Computed values

According to r²SCAN, Hg₂ZnTe₃ (mercury zinc telluride) (space group Imm2) has a formation energy of -0.31 eV atom⁻¹.
According to MACE-MPA-0 (machine-learned potential), ordered Sn₀.₃Ge₀.₄Si₀.₃ (space group Cm) has a formation energy of 0.08 eV atom⁻¹.
Experiment gives Bi2O3 (P21/c) a formation enthalpy of -577 kJ/mol (298 K). According to r²SCAN, α-bismuth sesquioxide (space group P2₁/c) has a formation energy of -1.32 eV atom⁻¹.
At the PET-MAD-S 1.6 (machine-learned potential) level, In3Ga2AlSb6 (space group P3m1) shows a formation energy of -0.21 eV atom⁻¹.
At the GGA-PBEsol level, Hf₂CoNi₂Si₄ (hafnium cobalt nickel silicide) (space group Imm2) (remark: doubtful: it includes the strain energy of another functional's geometry) shows a formation energy of -0.35 eV atom⁻¹.
Experiment gives AlSb (F-43m) a formation enthalpy of -12.034 kcal/mol, or -0.26092 eV/atom (298 K). According to optB88-vdW, AlSb (space group P4/nmm) has a formation energy of 0.18 eV atom⁻¹.
At the GGA-PBEsol level, PbSi₇C₈ (space group Pm) shows a formation energy of 0.04 eV atom⁻¹.
At the PW91 level, Ga₂AlN₃ (gallium aluminum nitride) (space group Imm2) (remark: doubtful: it includes the strain energy of another functional's geometry) shows a formation energy of -0.73 eV atom⁻¹.
According to GGA-PBE, Cu5Al3 (space group P-6m2) has a formation energy of -0.14 eV atom⁻¹.
At the r²SCAN level, platinum digermanide (PtGe₂) (space group Pnnm) (remark: doubtful: it includes the strain energy of another functional's geometry) shows a formation energy of -0.32 eV atom⁻¹.
At the rev-vdW-DF2 level, MgSnO₂ (magnesium tin oxide) (space group P4/nmm) shows a formation energy of -1.99 eV atom⁻¹.
According to GGA-PBEsol, cubic perovskite NdNiO₃ (remark: not the ground state) has a formation energy of -2.15 eV atom⁻¹.
According to GGA-PBEsol, MgCd₂HgTe₄ (magnesium cadmium mercury telluride) (space group Pm) (remark: doubtful: it includes the strain energy of another functional's geometry) has a formation energy of -0.36 eV atom⁻¹.
According to GGA-PBEsol, TaW (space group R-3m) (remark: doubtful: it includes the strain energy of another functional's geometry) has a formation energy of 0.43 eV atom⁻¹.
At the LDA level, ScCu₂InO₄ (scandium copper indium oxide) (space group P3̄m1) shows a formation energy of -2.03 eV atom⁻¹.
Measurements on WO3 (monoclinic, P21/c) find a formation enthalpy of -842.7 kJ/mol, or -2.184 eV/atom (298 K). At the GGA-PBE level, tungstia (WO₃) (space group Cmcm) shows a formation energy of -2.17 eV atom⁻¹.
At the PET-MAD-S 1.6 (machine-learned potential) level, TaMoCSi (space group R3m) shows a formation energy of -0.30 eV atom⁻¹.
At the optB86b-vdW level, ordered Sn₀.₇₅Si₀.₂₅O₂ (space group Cmmm) (remark: doubtful: it includes the strain energy of another functional's geometry) shows a formation energy of -2.08 eV atom⁻¹.
As measured, SiC (phase not stated) has a formation enthalpy of -65.3 kJ/mol (298 K). At the r²SCAN level, 27R-SiC (space group R3m) (remark: doubtful: it includes the strain energy of another functional's geometry) shows a formation energy of -0.36 eV atom⁻¹.
At the GGA-PBE level, TaSiC2 (space group P63mc) shows a formation energy of 0.08 eV atom⁻¹.
According to PET-MAD-S 1.6 (machine-learned potential), Sc₆InN₇ (scandium indium nitride) (space group Immm) has a formation energy of -1.89 eV atom⁻¹.
At the WC level, BaPbTi₂O₆ (barium lead titanium oxide) (space group P4/mmm) (remark: doubtful: it includes the strain energy of another functional's geometry) shows a formation energy of -2.90 eV atom⁻¹.
At the MACE-MPA-0 (machine-learned potential) level, In₅AlP₆ (indium aluminum phosphide) (space group Cm) shows a formation energy of -0.29 eV atom⁻¹.
At the PET-OMAD-S (machine-learned potential) level, CdHgSeTe (space group P3m1) shows a formation energy of -0.29 eV atom⁻¹.
According to PBE+U, Ga₂MnO₅ (gallium manganese oxide) (space group Cmcm) has a formation energy of -2.04 eV atom⁻¹.
According to PET-OMat-S (machine-learned potential), the Fe-Pt-Pd compound Fe₂PtPd (space group Pmmm) has a formation energy of -0.16 eV atom⁻¹.
According to vdW-DF, ordered InP₀.₅As₀.₅ (space group Cm) (remark: doubtful: it includes the strain energy of another functional's geometry) has a formation energy of -0.24 eV atom⁻¹.
According to GGA-PBEsol, Ba3P2As4I4 (space group P3m1) (remark: doubtful: it includes the strain energy of another functional's geometry) has a formation energy of -0.50 eV atom⁻¹.
According to MACE-MPA-0 (machine-learned potential), SrBaTi2O6 (space group Fm-3m) has a formation energy of -3.25 eV atom⁻¹.
According to GGA-PBEsol, SrCaTi₂O₆ (strontium calcium titanium oxide) (space group R3m) has a formation energy of -3.24 eV atom⁻¹.
At the MACE-MPA-0 (machine-learned potential) level, SnSi₅C₆ (space group P3m1) shows a formation energy of -0.03 eV atom⁻¹.
At the GGA-PBE level, Mg4TbNi (space group P-62m) shows a formation energy of -0.14 eV atom⁻¹.